Computed values

With AM05, we obtain for Zr substituting for Hf in Hf2Zn in I4/mmm (1 in 18) (remark: doubtful: it includes the strain energy of another functional's geometry) a substitutional energy of 0.04 eV. Calculations on Mg substituting for Sn (next to 10 Nb and 2 Ta) in orthorhombic As1 Nb10 Sn3 Ta2 in Pmmm (on 1 of 6 sublattice sites) with HSE06 yield a substitutional energy of 2.22 eV.